With r²SCAN molecular dynamics, we obtain for one impact of a neutral 25 eV Xe atom on bare W(110) (incident along the normal, aimed at a point 0.1 Å from the highest W atom, on a line that passes 0.10 Å from W at the top and 1.48 Å from W 2.1 Å below the top, slab at 0 K) (remark: one trajectory, not a mean) a kinetic energy Ek of Xe after scattering from the surface of 2.55 eV, a retained energy fraction of reflected Xe of 10.2 %, an angle between the outgoing direction of the reflected Xe and the surface normal of 14 ° and an angle through which the reflected Xe projectile is deflected from its original direction of 166 °.